First-principles data

Task: estimate the r2SCAN+rVV10 with HSE06 band edges result for a CuZn (110) contact to single-layer MoSi₂N₄ (remark: this method failed a lab check: a barrier's change between two contacts, against spectra).
Answer: n-type SBH 0.864 eV and p-type SBH 1.513 eV

Q: What does r2SCAN+rVV10 with HSE06 band edges give for an Al (100) contact to single-layer MoSSe (Se side down) (remark: this method failed a lab check: a barrier's change between two contacts, against spectra)?
A: The n-type SBH is 0.835 eV and the p-type SBH is 1.113 eV.

Task: estimate the r2SCAN+rVV10 result for Pm-3n V3Sb(100) on Pnma Ni2Si(001).
Answer: separation work 4.22 J m⁻², shortest distance across the interface 2.40 Å and contact potential difference (CPD) -0.99 eV

Task: estimate the r2SCAN+rVV10 result for GdAlO₃ (001) covered by TaSb₂ (201̄) (remark: this method failed a lab check: work of separation).
Answer: separation work 0.60 J m⁻²

Q: What does r2SCAN+rVV10 with HSE06 band edges give for a bilayer with WTeS on top of WSSe?
A: The conduction band offset of WTeS with respect to WSSe is -1.025 eV.

Q: What does r2SCAN+rVV10 give for cubic ZrO₂ (110) covered by FeNi₃ (110) (remark: this method failed a lab check: work of separation)?
A: The separation work is 2.66 J m⁻².

Task: estimate the r2SCAN+rVV10 result for TlInSe₂ (100) covered by CoGa (111).
Answer: shortest distance across the interface 2.29 Å and dipole potential step across the interface -0.61 eV

Task: estimate the r2SCAN+rVV10 result for Ba₄Ta₂O₉ (0001) covered by Ni₃P (110).
Answer: shortest distance across the interface 2.99 Å and dipole potential step across the interface 1.43 eV